{"formula": "Al₂CoIr", "sg": "No. 123", "case": "ε = +3.6% along [001], all other strain components zero", "xc": "DFT (PBEsol)", "density of states within about 0.2 eV of the Fermi level [states/eV per atom]": 0.361, "mean Fermi velocity [10⁵ m/s]": 3.814, "spin polarisation near the Fermi level [%]": 34.91, "largest spin moment on one atom [μB]": 0.301, "energy relative to the unstrained cell [meV/atom]": 16.06, "uniaxial stress, positive in tension [GPa]": 10.34}
{"formula": "Ge₂MoNbSi₂", "sg": "No. 22", "case": "-0.75% axial strain in the [100] direction", "xc": "DFT (PBE)", "density of states within about 0.2 eV of the Fermi level [states/eV per atom]": 0.470, "energy relative to the unstrained cell [meV/atom]": 0.810, "uniaxial stress, positive in tension [GPa]": -2.208}